{"formula": "bare anatase-phase TiO2 (101) substrate", "case": "surface Ti atom (bonded to 5 O, and to N of the adsorbate; 0.7 Å below the adsorbate-free surface's top heavy atom) beside the adsorbed product of the step Hf(NMe2)3* → Hf(NMe2)2* + NMe2* (earlier: Hf(NMe2)4 dissociates at its bond to NMe2), coverage = 0.86/nm2", "xc": "r2SCAN ΔSCF on r2SCAN+rVV10 geometries", "remark": "its lab check passed, but had no case like this; the product may have lower forms; less sure, as electrons probably drifted into a level that the hole pulls down; less sure for a transition metal in a compound", "core-level Ti 2p3/2 binding-energy shift (relative to the substrate's own line) [eV]": -0.57, "final-state (screening) part of the Ti 2p3/2 shift (relative to the substrate's own line) [eV]": -0.13}